Within r²SCAN, an O vacancy with added N near the interface of amorphous Al2O3 on amorphous InGaZn4O7 (1.9 Å into the amorphous Al2O3 from interface 1) (remark: one site in one model; shallow levels aren't counted; includes a wider rearrangement of the stack) is found to have a q(EF = E_VBM), a-InGaZn₄O₇ of 4 e and a q at EF = E_CBM of amorphous InGaZn₄O₇ of -1 e.
Within TASK, Ga on Hf's site near the interface of amorphous HfO2 on amorphous InGaZn4O7 (6.1 Å into the amorphous HfO2 from interface 1, at a site bonded to 7 O) (remark: one site in one model; shallow levels aren't counted; includes a wider rearrangement of the stack) is found to have a q(EF = E_VBM), a-InGaZn₄O₇ of 1 e and a q at EF = E_CBM of amorphous InGaZn₄O₇ of -1 e.